an O vacancy in a stack of amorphous HfO2 between TiN(001) electrodes, 4.3 Å from the electrode's outer plane at interface 1, in the amorphous HfO2, at a site bonded to 2 Hf, 8.6×10¹³ per cm² / HSE06 hybrid DFT (remark: one site in one model; only metastable here; only its sign was checked against measurements) / change in electron barrier height, ΔΦ_B,n (positive = higher EWF): -0.04 eV